Calculated properties

crystal & system & theory & calculated band gap [eV] & experimental value \\
\hline
C40 WSi2(0001) surface & 11.1 Å thick film & hybrid DFT (HSE06) & 0.00 & WSi2 (hexagonal, P6222): band gap 0.4 eV (film, resistivity vs temperature) \\